Simulation summary

r2SCAN gives Sc4IrAu3 (space group P4/mmm) an unscreened Drude plasma energy of 5.67 eV, a lowest plasmon energy ħω_pl of 12.19 eV, a −ε_1/ε_2 at 633 nm of 0.60, an α_s (opaque sample) of 40 %, a VLT (10 nm film) of 57 % and a spectral width of the hyperbolic regime of 0.00 eV.
r2SCAN+rVV10 predicts that U3Sb4 (space group I-43d) has an unscreened Drude plasma energy of 1.21 eV, a lowest plasmon energy ħω_pl of 15.61 eV, an α_s (opaque sample) of 51 %, a VLT (10 nm film) of 24 % and an absorptive part ε_2 of the interband dielectric function averaged from 800 to 2500 nm of 26.
r2SCAN gives the Pd-Pt-Cu compound Pd₂Pt₃Cu₂ (space group C2/m) an unscreened Drude plasma energy of 4.60 eV, a minimum unscreened plasma energy over polarizations of 3.62 eV, a −ε_1/ε_2 at 633 nm of 0.85, an α_s (opaque sample) of 25 %, a VLT (10 nm film) of 21 % and a spectral width of the hyperbolic regime of 0.00 eV.
r2SCAN gives SrRhGeN (space group P4/nmm) an unscreened Drude plasma energy of 1.97 eV, a minimum unscreened plasma energy over polarizations of 1.19 eV, a lowest plasmon energy ħω_pl of 12.74 eV, an onset of interband transitions of 0.31 eV, an α_s (opaque sample) of 58 % and a VLT (10 nm film) of 40 %.
r2SCAN gives Sr3IrZn (space group Pmmn) an unscreened Drude plasma energy of 3.22 eV, a minimum unscreened plasma energy over polarizations of 2.57 eV, a lowest plasmon energy ħω_pl of 7.29 eV, an α_s (opaque sample) of 49 %, a VLT (10 nm film) of 40 % and a spectral width of the hyperbolic regime of 0.00 eV.
r2SCAN predicts that the Ti-Pt-Cu compound Ti₂Pt₉Cu (space group P4/mmm) has an unscreened Drude plasma energy of 4.19 eV, a minimum unscreened plasma energy over polarizations of 3.79 eV, an α_s (opaque sample) of 36 %, a VLT (10 nm film) of 10 %, a spectral width of the hyperbolic regime of 0.00 eV and an absorptive part ε_2 of the interband dielectric function averaged from 800 to 2500 nm of 42.
r2SCAN predicts that Ca₂IrB₁₀ (calcium iridium boride) (space group Pbam) has an unscreened Drude plasma energy of 2.96 eV, a minimum unscreened plasma energy over polarizations of 2.31 eV, a lowest plasmon energy ħω_pl of 18.05 eV, an α_s (opaque sample) of 63 %, a VLT (10 nm film) of 39 % and a spectral width of the hyperbolic regime of 0.00 eV.
r2SCAN predicts that the Ni-Pd compound Ni₇Pd (space group P6̄m2) has an unscreened Drude plasma energy of 6.36 eV, a minimum unscreened plasma energy over polarizations of 6.07 eV, a −ε_1/ε_2 at 633 nm of 0.76, an α_s (opaque sample) of 27 %, a VLT (10 nm film) of 21 % and a spectral width of the hyperbolic regime of 0.00 eV.